Simulation summary

Formula & Case & Functional & Remark & Lowest harmonic normal-mode frequency within the band [cm^-1] & ν̃_harm of the band's highest-wavenumber component [cm^-1] \\
\hline
α-cristobalite SiO2(101) with a single-silanol density of 4.9 nm⁻² & band of the bend of CH bonded to two C and Ru (mixed with the C-C stretch of CH bonded to two C and Ru; the highest in wavenumber of 3 such; 2 modes per cell) at the reacting site before the step O-Ru(EtCp)* + N2H4 → O-Ru(NHNH2)* + EtCpH (earlier: Ru(EtCp)(dmpd) binds at O-H and loses dmpd as Hdmpd; dmpd = 2,4-dimethylpentadienyl), 1.6 nm² cell & r²SCAN+rVV10 & such values missed their lab check in r2SCAN+rVV10 & 1206 & 1235 \\